{"formula": "an adlayer of CH3C on Ru(0001)", "case": "1.02 nm² cell", "xc": "RPBE//rev-vdW-DF2", "average formation energy per adsorbed species at 9.8 per square nanometre, relative to CH4 and H2 in the gas phase [eV]": 2.15, "average formation energy per adsorbed species at 10.8 per square nanometre, relative to CH4 and H2 in the gas phase [eV]": 2.43, "average formation energy per adsorbed species at 11.8 per square nanometre, relative to CH4 and H2 in the gas phase [eV]": 2.69}
{"formula": "an adlayer of atomic Sc on Sc/Si-terminated ScSi(010) (axes c < a < b)", "case": "1.16 nm² cell", "xc": "r2SCAN+rVV10//rev-vdW-DF2", "remark": "not checked against measurements; lies above a mixture of thinner and denser layers in rev-vdW-DF2; may include the slab's own magnetism; the program warned about an electronic state", "average formation energy per adsorbate with respect to solid Sc, 5.2 adsorbates/nm² [eV]": 0.45, "average formation energy per adsorbate with respect to solid Sc, 7.7 adsorbates/nm² [eV]": 0.29}
{"formula": "an adlayer of OH on Si-terminated C54-TiSi2(111)", "case": "1.36 nm² cell", "xc": "optB88-vdW//rev-vdW-DF2", "remark": "not checked against measurements; the surface itself rearranges; at best metastable in rev-vdW-DF2; may be far too high, as forms that rebuild the surface were set aside", "average formation energy per adsorbed species at 15.4 per square nanometre, relative to H2O and H2 in the gas phase [eV]": -1.15, "average formation energy per adsorbed species at 17.6 per square nanometre, relative to H2O and H2 in the gas phase [eV]": -1.07}
{"formula": "rhodium (211) surface with adsorbed NH2", "case": "lateral cell area: 1.07 nm²", "xc": "rev-vdW-DF2", "average formation energy per adsorbed species at 0.9 per square nanometre, relative to NH3 and H2 in the gas phase [eV]": -0.99, "average formation energy per adsorbed species at 3.7 per square nanometre, relative to NH3 and H2 in the gas phase [eV]": -0.82, "average formation energy per adsorbed species at 5.6 per square nanometre, relative to NH3 and H2 in the gas phase [eV]": -0.67, "average formation energy per adsorbed species at 7.5 per square nanometre, relative to NH3 and H2 in the gas phase [eV]": -0.54, "average formation energy per adsorbed species at 9.4 per square nanometre, relative to NH3 and H2 in the gas phase [eV]": -0.39, "average formation energy per adsorbed species at 11.2 per square nanometre, relative to NH3 and H2 in the gas phase [eV]": -0.22}
{"formula": "C/δ-Ni2Si(100), Ni-terminated, axes b < a < c", "case": "lateral cell area: 1.05 nm²", "xc": "RPBE//rev-vdW-DF2", "remark": "not checked against measurements", "average formation energy per adsorbed species at 1.0 per square nanometre, relative to CH4 and H2 in the gas phase [eV]": 2.81}
{"formula": "atomic O adlayer on Si-terminated NbSi2(10-12)", "case": "lateral cell area: 1.53 nm²", "xc": "r2SCAN+rVV10//rev-vdW-DF2", "remark": "not checked against measurements; the surface itself rearranges; may be far too high, as forms that rebuild the surface were set aside", "ΔEf per adsorbate at 18.2 nm^-2 vs. O2(g), mean [eV]": -3.83, "ΔEf per adsorbate at 20.9 nm^-2 vs. O2(g), mean [eV]": -3.75}
{"formula": "N-covered Ir(211) surface (atomic N adlayer)", "case": "lateral cell area: 1.09 nm²", "xc": "r2SCAN+rVV10//rev-vdW-DF2", "remark": "the surface itself rearranges; at best metastable in rev-vdW-DF2", "ΔEf per adsorbate at 19.2 nm^-2 vs. N2(g), mean [eV]": 0.89}
{"formula": "molybdenum (321) surface with adsorbed HCOO", "case": "lateral cell area: 1.11 nm²", "xc": "RPBE//rev-vdW-DF2", "mean energy of formation per adspecies at a surface density of 0.9 nm⁻², relative to H2O(g), CH4(g) and H2(g) [eV]": 0.28, "mean energy of formation per adspecies at a surface density of 2.7 nm⁻², relative to H2O(g), CH4(g) and H2(g) [eV]": 0.37, "mean energy of formation per adspecies at a surface density of 3.6 nm⁻², relative to H2O(g), CH4(g) and H2(g) [eV]": 0.67, "mean energy of formation per adspecies at a surface density of 5.4 nm⁻², relative to H2O(g), CH4(g) and H2(g) [eV]": 0.68, "mean energy of formation per adspecies at a surface density of 8.1 nm⁻², relative to H2O(g), CH4(g) and H2(g) [eV]": 1.26, "mean energy of formation per adspecies at a surface density of 9.0 nm⁻², relative to H2O(g), CH4(g) and H2(g) [eV]": 1.50}
{"formula": "adsorbed layer of atomic fluorine on NiSi(010) (Ni/Si-terminated, cell axes b < a < c)", "case": "lateral cell area: 1.16 nm²", "xc": "rev-vdW-DF2", "remark": "not checked against measurements; the surface itself rearranges", "ΔEf per adsorbate at 10.4 nm^-2 vs. F2(g), mean [eV]": -3.88}
{"formula": "adlayer of Cp on Si-terminated tetragonal WSi2(112)", "case": "lateral cell area: 1.66 nm²", "xc": "RPBE//rev-vdW-DF2", "remark": "not checked against measurements", "average formation energy per adsorbed species at 0.6 per square nanometre, relative to CH4 and H2 in the gas phase [eV]": 6.23, "average formation energy per adsorbed species at 1.2 per square nanometre, relative to CH4 and H2 in the gas phase [eV]": 6.28, "average formation energy per adsorbed species at 1.8 per square nanometre, relative to CH4 and H2 in the gas phase [eV]": 6.43, "average formation energy per adsorbed species at 2.4 per square nanometre, relative to CH4 and H2 in the gas phase [eV]": 6.39, "average formation energy per adsorbed species at 3.0 per square nanometre, relative to CH4 and H2 in the gas phase [eV]": 6.49, "average formation energy per adsorbed species at 3.6 per square nanometre, relative to CH4 and H2 in the gas phase [eV]": 6.52}
{"formula": "adlayer of C atoms on Mo/Si-terminated t-MoSi2(110)", "case": "lateral cell area: 1.25 nm²", "xc": "optB88-vdW//rev-vdW-DF2", "remark": "not checked against measurements; the surface itself rearranges; lies above a mixture of thinner and denser layers in rev-vdW-DF2; may be far too high, as forms that rebuild the surface were set aside", "average formation energy per adsorbed species at 8.0 per square nanometre, relative to CH4 and H2 in the gas phase [eV]": 2.41}
{"formula": "atomic I adlayer on Al-terminated Al3Ta(110)", "case": "lateral cell area: 1.4 nm²", "xc": "RPBE//rev-vdW-DF2", "remark": "not checked against measurements", "ΔEf per adsorbate at 6.5 nm^-2 vs. I2(g), mean [eV]": -0.97}